DFT results

Task: estimate the DFT (r2SCAN) result for Sc3In5 (space group Cmmm).
Answer: formation enthalpy -0.48 eV/atom

Q: What does r2SCAN+SOC give for C2Si2Ta3Ti (space group P3m1)?
A: The formation enthalpy is -0.67 eV/atom.

Q: What does PET-OMat-S (machine-learned potential) give for Hf2InN (space group R-3m)?
A: The formation enthalpy is -1.03 eV/atom.

Q: What does DFT (r2SCAN) give for Mg2S7Zn5 (space group R3m)?
A: The formation enthalpy is -1.18 eV/atom.

Task: estimate the SevenNet-l3i5 (machine-learned potential) result for AgPt5 (space group Cmmm).
Answer: formation enthalpy 0.03 eV/atom

Task: estimate the DFT-LDA result for MnPt2Al4 (space group R-3m).
Answer: formation enthalpy -0.79 eV/atom

Task: estimate the DFT (r2SCAN) result for SrSiTaVO8 (space group P3).
Answer: formation enthalpy -2.85 eV/atom

Task: estimate the DFT-LDA result for BaPb2Te3 (space group P-3m1).
Answer: formation enthalpy -0.83 eV/atom

Q: What does MACE-MPA-0 (machine-learned potential) give for Co5MgV4 (space group P4/mmm)?
A: The formation enthalpy is -0.08 eV/atom.

Task: estimate the DFT (r2SCAN) result for Be2MgS3 (space group Cc).
Answer: formation enthalpy -1.32 eV/atom

Task: estimate the SOGGA result for As3Ga4InP2 (space group R3m) (remark: doubtful: it includes the strain energy of another functional's geometry).
Answer: formation enthalpy -0.25 eV/atom

Task: estimate the DFT (r2SCAN) result for Mg6W (space group Fm-3m).
Answer: formation enthalpy 0.36 eV/atom

Q: What does DFT (r2SCAN) give for Cu2LaNi2Sc (space group P-3m1)?
A: The formation enthalpy is -0.26 eV/atom.

Q: What does DFT (PBEsol) give for UAs (uranium monoarsenide) (space group P63/mmc) (optimized from the NiAs prototype)?
A: The formation enthalpy is -0.39 eV/atom.
Experimentally, UAs (Fm-3m) has a formation enthalpy of -234.3 kJ/mol (298 K).

Q: What does DFT (PBEsol) give for BiNbO6Pb2 (space group C2/m)?
A: The formation enthalpy is -1.76 eV/atom.

Task: estimate the DFT (PBEsol) result for Fe4CoIn5 (space group P4/mmm) (remark: doubtful).
Answer: formation enthalpy 0.25 eV/atom